{"formula": "an O vacancy holding one H in amorphous In-Ga-Zn oxide (In:Ga:Zn = 2:1:1)", "case": "charge 0, with H bonded to Ga at 1.63 Å, Zn at 1.91 Å, and 2.35 Å from the nearest O", "xc": "r2SCAN meta-GGA", "remark": "a learned potential made the glass", "H Bader charge [e]": -0.47}
{"formula": "one hydrogen atom at an oxygen vacancy site in amorphous InGaZnO4 with a low density of 5.53 g/cm³", "case": "charge 0, with H bonded to Ga at 1.67 Å, In at 2.00 Å, and 2.46 Å from the nearest O", "xc": "r2SCAN meta-GGA", "remark": "a learned potential made the glass", "H Bader charge [e]": -0.48}